First-principles data

According to DFT-r2SCAN, the point defect V_Si (q = 0) in AlZn2SrSi (No. 107) (simulation box of 25 atoms) has an average displacement of first-nearest-neighbor atoms away from the defect site of 0.108 angstrom and a displacement d_max of the most displaced host atom of 0.158 angstrom. According to DFT-r2SCAN, the point defect Ge_Mn (q = 0) in MnCuYGe2 (No. 119) (simulation box of 25 atoms) has an average displacement of first-nearest-neighbor atoms away from the defect site of 0.070 angstrom and a displacement d_max of the most displaced host atom of 0.079 angstrom. According to DFT-r2SCAN, the point defect V_Al (q = 0) (site 1 of 2) in AlSeO4F (No. 2) (simulation box of 28 atoms) has an average displacement of first-nearest-neighbor atoms away from the defect site of -0.047 angstrom and a displacement d_max of the most displaced host atom of 0.360 angstrom. At the DFT-r2SCAN level, a neutral P-on-Sb antisite (site 1 of 3) in In3Ga3PSb5 (Pmm2) (24-atom cell) shows an average displacement of first-nearest-neighbor atoms away from the defect site of -0.205 angstrom and a displacement d_max of the most displaced host atom of 0.221 angstrom. At the DFT-r2SCAN level, the point defect V_Cs (q = 0) in TlNaCs2F6 (No. 225) (simulation box of 40 atoms) shows an average displacement of first-nearest-neighbor atoms away from the defect site of 0.109 angstrom and a displacement d_max of the most displaced host atom of 0.110 angstrom. At the DFT-r2SCAN level, a neutral Sr vacancy in Sr2MnWO6 (P21/c) (40-atom cell) (remark: not the ground state) shows an average displacement of first-nearest-neighbor atoms away from the defect site of 0.181 angstrom and a displacement d_max of the most displaced host atom of 0.508 angstrom. According to DFT-r2SCAN, the point defect V_Pd (q = 0) (site 1 of 5) in Pd14MnMg (No. 123) (simulation box of 32 atoms) has an average displacement of first-nearest-neighbor atoms away from the defect site of -0.037 angstrom and a displacement d_max of the most displaced host atom of 0.045 angstrom. At the DFT-r2SCAN level, the point defect Ga_Rh (q = 0) in Ga2ZnRhSc4 (No. 166) (simulation box of 32 atoms) shows an average displacement of first-nearest-neighbor atoms away from the defect site of 0.042 angstrom and a displacement d_max of the most displaced host atom of 0.056 angstrom. According to DFT-r2SCAN, the point defect V_Ni (q = 0) (site 2 of 3) in Ni5Ba6O15 (No. 155) (simulation box of 26 atoms) has an average displacement of first-nearest-neighbor atoms away from the defect site of 0.139 angstrom and a displacement d_max of the most displaced host atom of 1.668 angstrom. At the DFT-r2SCAN level, the point defect Si_Ge (q = 0) in ordered Ge0.5Si0.5O2 (No. 113) (simulation box of 24 atoms) shows an average displacement of first-nearest-neighbor atoms away from the defect site of -0.065 angstrom and a displacement d_max of the most displaced host atom of 0.082 angstrom. According to DFT-r2SCAN, the point defect V_La (q = 0) (site 1 of 2) in cubic lanthanum oxide (simulation box of 40 atoms) has an average displacement of first-nearest-neighbor atoms away from the defect site of 0.475 angstrom and a displacement d_max of the most displaced host atom of 0.766 angstrom. According to DFT-r2SCAN, the point defect V_Ir (q = 0) (site 2 of 3) in PtIr5Mo2 (No. 38) (simulation box of 32 atoms) has an average displacement of first-nearest-neighbor atoms away from the defect site of -0.039 angstrom and a displacement d_max of the most displaced host atom of 0.110 angstrom. According to DFT-r2SCAN, neutral antisite vanadium on the molybdenum sublattice in AuMoV2 (No. 123) (simulation box of 32 atoms) has an average displacement of first-nearest-neighbor atoms away from the defect site of -0.027 angstrom and a displacement d_max of the most displaced host atom of 0.028 angstrom. According to DFT-r2SCAN, a neutral Sc-on-Ag antisite in Rb2ScAgF6 (R-3) (40-atom cell) has an average displacement of first-nearest-neighbor atoms away from the defect site of -0.178 angstrom and a displacement d_max of the most displaced host atom of 0.300 angstrom. According to DFT-r2SCAN, the point defect V_N (q = 0) (4-fold site) in WYN3 (No. 63) (simulation box of 30 atoms) has an average displacement of first-nearest-neighbor atoms away from the defect site of 0.122 angstrom and a displacement d_max of the most displaced host atom of 0.187 angstrom. According to DFT-r2SCAN, a neutral Ni-on-W antisite in WRhPtNi (I-4m2) (32-atom cell) has an average displacement of first-nearest-neighbor atoms away from the defect site of 0.006 angstrom and a displacement d_max of the most displaced host atom of 0.055 angstrom. At the DFT-r2SCAN level, a neutral Pt-on-Mg antisite in MgPt2 (I41/amd) (24-atom cell) shows an average displacement of first-nearest-neighbor atoms away from the defect site of -0.012 angstrom and a displacement d_max of the most displaced host atom of 0.079 angstrom. At the DFT-r2SCAN level, the point defect V_As (q = 0) in Si3As4 (No. 215) (simulation box of 28 atoms) shows an average displacement of first-nearest-neighbor atoms away from the defect site of -0.535 angstrom and a displacement d_max of the most displaced host atom of 1.601 angstrom. At the DFT-r2SCAN level, a neutral Zn vacancy (5-fold site) in Y2Zn5Si (P21/m) (32-atom cell) shows an average displacement of first-nearest-neighbor atoms away from the defect site of -0.013 angstrom and a displacement d_max of the most displaced host atom of 0.165 angstrom. At the DFT-r2SCAN level, a neutral Ge vacancy in FeNi2GeO6 (R3) (40-atom cell) shows an average displacement of first-nearest-neighbor atoms away from the defect site of 0.218 angstrom and a displacement d_max of the most displaced host atom of 0.280 angstrom. According to DFT-PBEsol, a neutral Fe-on-Y antisite in LaY2Fe9 (R-3m) (36-atom cell) has an average displacement of first-nearest-neighbor atoms away from the defect site of -0.072 angstrom and a displacement d_max of the most displaced host atom of 0.092 angstrom. At the DFT-r2SCAN level, the point defect V_Al (q = 0) (site 6 of 6) in Al6InSb7 (No. 160) (simulation box of 42 atoms) shows an average displacement of first-nearest-neighbor atoms away from the defect site of -0.191 angstrom and a displacement d_max of the most displaced host atom of 0.262 angstrom. At the DFT-r2SCAN level, the point defect As_In (q = 0) (site 1 of 3) in Al2In5As7 (No. 119) (simulation box of 28 atoms) shows an average displacement of first-nearest-neighbor atoms away from the defect site of -0.012 angstrom and a displacement d_max of the most displaced host atom of 0.014 angstrom. According to DFT-r2SCAN, the point defect V_N (q = 0) (site 1 of 3) in Ti7CN6 (No. 12) (simulation box of 42 atoms) has an average displacement of first-nearest-neighbor atoms away from the defect site of 0.090 angstrom and a displacement d_max of the most displaced host atom of 0.104 angstrom.